Relaxed structures from a DFT study of the gas-phase ligand exchange RuH2Cl2 + SiH4 → RuH3Cl + SiH3Cl

They can include metastable forms and fragments. Learned potentials proposed many of the starting structures.

The reactants' complex (2 Cl, 6 H, 1 Ru and 1 Si atoms, triplet), relaxed in ωB97X-D3(BJ):
10
pbc="F F F"
Ru 0.478 1 0.041
Cl 2.297 0.084 -0.836
Cl -1.404 1.783 0.912
H 1.329 1.918 0.949
H 0.692 2.299 -0.77
Si -0.694 -1.449 -0.061
H -0.006 -2.652 -0.569
H 0.103 -0.883 1.095
H -2.077 -1.699 0.392
H -0.719 -0.401 -1.153
